Computed values

near-interface Ge dangling-bond defect backed by one Ge and two Si at SiO$_2$ on relaxed Si$_{0.75}$Ge$_{0.25}$(001), 0.9 Å into the Si0.75Ge0.25 from interface 1, total charge +1, reaction: Ge-H → bare Ge + H in a nearby bond by HISS (remark: one path at one site in one model; the same calculation in HSE06 missed its lab check) → energy of the transition state relative to the neutral passivated site alone and a hole at the valence edge of Si0.75Ge0.25 2.48 eV
aqueous reaction with reactants HOCl and GeH$_3$(GeH$_3$) and products HCl and GeH$_2$(OH)(GeH$_3$), 1 M undissociated species in pure water, implicit solvent only by LC-ωPBE-D3(BJ)/SMD//B3LYP-D4 (remark: checked against only a few measurements) → Gibbs energy of reaction at 25 °C -273.2 kJ/mol
cubic strontium titanium trioxide, platinum in an interstitial position ($\mathrm{Pt_{i}}$) by r2SCAN with HSE06 band edges (remark: a lower state may be missing; a charge may not be stable; such peaks were too low in GaN) → emission peak if radiative (electron capture at charge +3) 1.85 eV
4H-carborundum in P6$_3$mc, complex of vanadium substituting for silicon and hydrogen in an interstitial position, at the k site of Si, total magnetic moment 1 μ_B for q = -1 and 2 μ_B for q = -2 by DD-r2SCAN → mass-weighted displacement ΔQ between the charge states (-1/-2) 0.61 amu^½ Å, largest displacement of an atom between the charge states (-1/-2) 0.06 Å
amorphous indium gallium zinc oxide with an atomic ratio of In:Ga:Zn = 3:1:1, Zn atom (neighbours O at 1.90, 1.92 and 2.04 Å; H at 1.76 Å; nearest metal In at 3.03 Å; 1.71 Å from the defect) at an O vacancy holding one H (charge +1; as H on metal; the missing O was bonded to 2 In and 2 Zn; nearest metals Zn at 1.7 Å, Zn at 1.8 Å, In at 2.5 Å, In at 2.7 Å and Zn at 3.6 Å) by r2SCAN (remark: not checked against measurements; a learned potential made the glass; without the cell's charged background, about 0.2 eV higher per unit of positive charge; with the core hole its sign may differ) → initial-state Zn 1s binding-energy shift (relative to its element's mean in the defect-free film) 0.92 eV, initial-state Zn 1s binding-energy shift (relative to the same atom without the defect) 0.80 eV
a shorted capacitor of tetragonal (P4mm) BaTiO3 (001) on SrO-ended SrRuO3(001) and under Au(001), 17 cation planes thick, ending in TiO2, cubic perovskite SrRuO3 and fcc Au strained to fit the film, abrupt single-domain model, polarized away from the top interface, reached by spontaneous reversal from the opposite polarity, planes counted from the interface that the polarization points away from by r2SCAN+rVV10 (remark: not checked against measurements) → density of states at the Fermi level in cation plane 13 0.00053 per eV per cation, density of states at the Fermi level in cation plane 14 3.7e-05 per eV per cation, density of states at the Fermi level in cation plane 15 0.0060 per eV per cation, density of states at the Fermi level in cation plane 16 0.0012 per eV per cation, density of states at the Fermi level in cation plane 17 0.080 per eV per cation
bond scission in adsorbed N2H4 to give 2 NH2* on Pt(111) by optB88-vdW//rev-vdW-DF2 (remark: the same calculation in rev-vdW-DF2 missed its lab check; only an estimate, as no saddle converged) → activation barrier from the adsorbed reactant 0.59 eV, energy of the transition state relative to the gas-phase reactant -0.93 eV
AlSb (space group F-43m) doped with 2.7×10²⁰ cm⁻³ O occupying 1.56% of the Sb sublattice, neutral dopant superlattice, lattice fixed at the undoped r2SCAN+rVV10 value, 3m site, without SOC by r2SCAN (remark: not checked against measurements; other states lie between the host-like edges) → calculated gap between the doped cell's filled and empty bands (at the sampled k-points) 0.240 eV
H diffusion along the coincidence interface of Ru(0001) with Al-terminated α-Al2O3(0001), 3:1 coincidence cell, rotation angle 30°, Al$_2$O$_3$ strained by -1.6% and -1.6% by r2SCAN (remark: this method missed its lab check; an idealized interface; the cell's two interfaces act on each other across the thin layer) → energy of the substitutional H above the most stable state of H there 1.14 eV
clean W(110), surface W atom (bonded to H and 10 W, and to C of the adsorbate; level with the adsorbate-free surface's top heavy atom) beside intact adsorbed benzotriazole, 0.88 nm⁻² coverage by r2SCAN ΔSCF on r2SCAN+rVV10 geometries (remark: its lab check passed, but had no case like this) → core-level W 4f7/2 binding energy (from the Fermi level, calibrated to one measured line) 31.11 eV, core-level W 4f7/2 binding-energy shift (relative to the substrate's own line) -0.28 eV, initial-state part of the W 4f7/2 shift (relative to the substrate's own line) -0.16 eV, final-state (screening) part of the W 4f7/2 shift (relative to the substrate's own line) -0.12 eV
aqueous [Ag(C$_2$H$_3$O$_2$)(OH)]⁻ ion, linear, singlet, ligand bound by 1 carboxyl O; ligand, in any protonation state: acetate by ωB97M-V/SMD//B3LYP-D4 with no outer waters → intrinsic atomic orbital charge on Ag 0.65 e, intrinsic atomic orbital charge on the acetate ligand -0.83 e, intrinsic atomic orbital charge on the hydroxide ligand -0.81 e, intrinsic atomic orbital charge on the most positive H 0.365 e
calcium difluoride in Fm-3m, zinc–vacancy defect pair ($\mathrm{Zn_{Ca}}$–$\mathrm{Vac_{Ca}}$), at the energy minimum of the migration path by r2SCAN (remark: a rival form or path lies close; not checked against measurements) → lowest principal value of the elastic dipole (positive if it expands the crystal) (charge -2, Fermi level at the valence band top) 3.6 eV, middle principal value of the elastic dipole (positive if it expands the crystal) (charge -2, Fermi level at the valence band top) 5.3 eV, highest principal value of the elastic dipole (positive if it expands the crystal) (charge -2, Fermi level at the valence band top) 7.5 eV
Ga dangling bond back-bonded to three N atoms near the interface of SiO$_2$ on the polar faces of GaN, 0.7 Å into the GaN from interface 1, the Ga face, (0001), of GaN against SiO2, total charge 0, reaction: Ga• + NH3 → Ga-NH2 + H by r2SCAN (remark: one path at one site in one model; the released atom ends up bonded, not free; only one step of a longer route, starting from an intermediate; only H's modes are counted, with one too many at the saddle; not checked against measurements) → zero-point correction to the forward barrier (with hydrogen) -0.191 eV, zero-point correction to the forward barrier (with deuterium) -0.135 eV, zero-point correction to the reverse barrier (with hydrogen) -0.057 eV, zero-point correction to the reverse barrier (with deuterium) -0.040 eV, zero-point correction to the reaction energy (with hydrogen) -0.134 eV, zero-point correction to the reaction energy (with deuterium) -0.095 eV
amorphous gallium-zinc oxide (1:1 Ga:Zn), O atom (bonded to 2 Ga and 2 Zn; to 2 Ga and 1 Zn without the defect; 2.05 Å from the defect) at an O vacancy (charge +2; the missing O was bonded to 2 Ga and 1 Zn; nearest metals Ga at 1.7 Å, Ga at 2.0 Å, Zn at 2.3 Å, Ga at 2.6 Å and Ga at 2.7 Å) by HSE06 on r2SCAN geometries (remark: such values missed their lab check; a learned potential made the glass) → quadrupole coupling C_Q of ¹⁷O -2.81 MHz
gallium mononitride, calcium–indium defect pair ($\mathrm{Ca_{Ga}}$–$\mathrm{In_{Ga}}$), charge +1, spin 1, about Cs symmetry, nucleus: Ga with 4 N at 1.92 to 1.96 Å, 1.96 Å from the atom with the most spin, mean of 2 alike by HSE06 → quadrupole coupling eQVzz/h of ⁶⁹Ga 21.4 MHz, field-gradient asymmetry η 0.40, net spin on the atom (in its Voronoi cell) -0.008 electrons, net s spin on the atom (in its PAW sphere) -0.006 electrons, net p spin on the atom (in its PAW sphere) -0.011 electrons, net d spin on the atom (in its PAW sphere) 0.008 electrons
gaseous SiCpH2, name: (cyclopentadienyl)dihydridosilicon by B2GP-PLYP-D3(BJ)//ωB97X-D3(BJ) (remark: not checked against measurements) → adiabatic electron affinity 1.53 eV, anion vertical detachment energy 2.25 eV
2H-molybdenum(IV) telluride in P6$_3$/mmc, lead substituting for molybdenum ($\mathrm{Pb_{Mo}}$) by DD-RSH-CAM (remark: this charge state isn't settled) → distance from the Pb atom to its nearest neighbour, Te (charge +1) 2.94 Å, displacement of the Pb atom from the lattice site (charge +1) 0.11 Å, distance from the Pb atom to its nearest neighbour, Te (charge 0) 2.92 Å, displacement of the Pb atom from the lattice site (charge 0) 0.14 Å, distance from the Pb atom to its nearest neighbour, Te (charge -1) 2.92 Å, displacement of the Pb atom from the lattice site (charge -1) 0.18 Å
Ir(111)-(2×2)-O (θ = 1/4, fcc sites), surface Ir atom (bonded to 9 Ir, and to O of the adsorbate; 1.2 Å below the adsorbate-free surface's top heavy atom) beside intact adsorbed MoOCl4, 0.98 nm⁻² coverage by r2SCAN+rVV10 (remark: at best metastable, as a reacted form is lower) → shortest bond length Ir-Ir 2.70 Å, longest bond length Ir-Ir 2.77 Å, bond length Ir-O (to the adsorbate) 2.13 Å
hydroxylated rutile SnO2(110), with 4.7 terminal OH and 4.7 bridging OH per nm², surface Sn atom (bonded to 5 O, and to O of the adsorbate; 1.9 Å below the adsorbate-free surface's top heavy atom) beside the adsorbed product of the step OH* + HCOOH → O2CH* + H2O, coverage 0.78 per nm² by r2SCAN on r2SCAN+rVV10 geometries (remark: the product may have lower forms) → Bader charge of Sn (ground state) 2.58 e, Bader charge of Sn (with the core hole, counting its charge) 2.90 e
wz-GaN:Li,Hf with 12.5% Li and 25% Hf as percentages of all cation sites, zero stress, one Ga$_{30}$Hf$_{12}$Li$_6$N$_{48}$ special quasirandom structure (SQS) by HSE06 on r2SCAN+rVV10 geometries (remark: this method missed its lab check) → calculated band gap (counting any defect levels) 2.77 eV
boron nitride in F-43m, carbon–magnesium defect pair ($\mathrm{C_{N}}$–$\mathrm{Mg_{B}}$), ground-state configuration in each charge state by HSE06 (remark: not checked against measurements) → change in formation energy at a hydrostatic volume change of -1.5% (charge +1, Fermi level at the valence band top) 445 meV, change in formation energy at a hydrostatic volume change of +1.5% (charge +1, Fermi level at the valence band top) -443 meV, change in formation energy at -2% biaxial strain in the (001) plane in the most favourable orientation (charge +1, Fermi level at the valence band top) 621 meV, change in formation energy at +2% biaxial strain in the (001) plane in the most favourable orientation (charge +1, Fermi level at the valence band top) -960 meV, change in formation energy at -1% strain under uniaxial stress along [110] in the most favourable orientation (charge +1, Fermi level at the valence band top) 141 meV, change in formation energy at +1% strain under uniaxial stress along [110] in the most favourable orientation (charge +1, Fermi level at the valence band top) -289 meV
isolated slab with 6 metal-atom layers built from bulk P21/c ZrO$_2$ in the (001) orientation, 2×1 surface cell, unpassivated, 2 N substituting O plus 1 O vacancy per 54 Å² cell, dopants in the outermost cation layer by r2SCAN on r2SCAN+rVV10 geometries (remark: not checked against measurements) → solution energy (taking up NH3 and giving off H2O) 2.665 eV per N, change on doping in the vacuum-level step (face near the dopants minus far face) -0.72 eV
amorphous In-Ga-Zn oxide (In:Ga:Zn = 2:3:1), Ga atom (with a share of the trapped electrons; neighbours O at 1.87, 1.90 and 1.94 Å; nearest metal Ga at 2.44 Å; 1.76 Å from the defect) at an O vacancy (charge 0; the missing O was bonded to 1 In and 2 Ga; nearest metals Ga at 1.7 Å, Ga at 1.8 Å, In at 2.6 Å, In at 3.2 Å and Zn at 3.5 Å) by r2SCAN (remark: a learned potential made the glass) → gain of s electrons in the atom's sphere (relative to the same atom without the defect) 0.11
beta-Ga2O3 in C2/m, C on O's site next to a vacancy of O, on the O site with 3 Ga neighbours at a mean 1.91 Å and the O site with 4 Ga neighbours at a mean 2.01 Å, net spin 0 μB at charge 0 and 1 μB at charge -1 by r2SCAN (remark: one charge is never the lowest (negative U); one vibration describes it poorly; from an extrapolated curve; such barriers missed their lab check, and real ones can be far lower) → classical capture barrier from the configuration-coordinate curves (electron capture at charge 0) 0.58 eV, Marcus capture barrier (electron capture at charge 0) 0.49 eV
reaction MoH2Cp2* + H* → MoHCp2* + H2* on Si-terminated Mo5Si3(110) by optB88-vdW//rev-vdW-DF2 (remark: the same calculation in rev-vdW-DF2 missed its lab check; a lower path, on which other bonds change too, may exist) → activation barrier from the separately adsorbed reactants 1.69 eV
SH/H-terminated Ge(100)-(2×1) (one of each per dimer, all SH on one side of the row), etch step (*Ge)2(*GeH)Ge(SH) + HF(g) → (*Ge)2(*GeH)GeF + H2S(g) (HF replacing SH), at the Ge coordinated before reaction to one S (2.27 Å) and three Ge (2.45, 2.46, 2.51 Å), the 2.27 Å bond breaking, 1.28 nm² cell by transition-state theory on HSE06-D3(BJ)//r2SCAN+rVV10 with a ωB97M-V cluster correction (remark: r2SCAN+rVV10 missed its lab check on barriers) → log10 of the rate of crossing the barrier in s⁻¹ (from the gas at 1 Torr, per free site, 25 °C) -12.2, log10 of the rate of crossing the barrier in s⁻¹ (from the gas at 1 Torr, per free site, 250 °C) -5.7, log10 of the rate of crossing the barrier in s⁻¹ (from the gas at 1 Torr, per free site, 600 °C) -2.2, log10 of the rate constant of crossing the barrier in s⁻¹ (from the adsorbed state, 25 °C) -8.7, log10 of the rate constant of crossing the barrier in s⁻¹ (from the adsorbed state, 250 °C) 0.4, log10 of the rate constant of crossing the barrier in s⁻¹ (from the adsorbed state, 600 °C) 5.3
Ce-doped antipolar orthorhombic Pbca Hf$_{0.5}$Zr$_{0.5}$O$_2$ with 12.5% of the cation sites occupied by Ce, in-plane cell vectors of the polar phase's (001) plane scaled by +2% biaxial strain, own orientation of lowest energy, one special quasi-random Hf$_{14}$Zr$_{14}$Ce$_4$O$_{64}$ cell by HSE06 on r2SCAN+rVV10 geometries (remark: not checked against measurements) → calculated band gap (counting any defect levels) 3.86 eV
[Co(C$_4$H$_5$O$_6$)(H$_2$O)$_4$]²⁺ dissolved in water, octahedral, singlet, ligand bound by 1 alcohol OH and 1 carboxyl O, protonated at alcohol O, carboxyl O and coordinated alcohol O; ligand, in any protonation state: L-tartrate by ωB97M-V/SMD//B3LYP-D4 with no outer waters → HOMO energy -10.818 eV, LUMO energy (may be a diffuse state) -1.260 eV, continuum solvation energy -1052.1 kJ/mol, dipole moment (about the center of mass) 21.66 D
clean Al(111), C atom (in C2H6N; bonded to 3 H and N; one of 2 alike) of reacted Sn(NMe2)4 (split into C6H18N3Sn (on Al) and C2H6N (on Al)), 0.91 nm⁻² coverage by r2SCAN ΔSCF on r2SCAN+rVV10 geometries (remark: its lab check passed, but had no case like this; other products may be lower) → core-level C 1s binding energy (from the Fermi level, calibrated to one measured line) 285.44 eV
Si on Ta's site in amorphous Ir45Ta55, mean over sites by PBEsol on r2SCAN geometries (remark: the same calculation in r2SCAN missed its lab check; a learned potential made the glass; only 2 sites gave a value; sites were chosen for an easy hop of the host's atom) → activation energy of the vacancy hop relative to Ta's own (barrier difference less binding) 0.71 eV
bare Ta(110), band of the bend of CH bonded to two C and Ru (the 2nd highest in wavenumber of 6 such; one mode per cell) at the reacting site after the step RuCp2 → Ru(C5H5)* + C5H5*, 1.2 nm² cell by PBEsol (remark: not checked against measurements; the product may have lower forms) → infrared intensity (per cell, field normal to the surface) 0.0 km/mol
monoclinic hafnium(IV) oxide in P2$_1$/c, tin–tantalum defect pair ($\mathrm{Sn_{Hf}}$–$\mathrm{Ta_{Hf}}$), total magnetic moment 0 μB for q = -1 and 1 μB for q = -2, metastable configuration at q = -1 by HISS + one-dimensional multiphonon theory with HSE06 coupling (remark: such values missed their lab check badly, and real capture can be far faster) → direct multiphonon capture cross-section at 300 K (electron capture at charge -1) 4.2e-16 cm²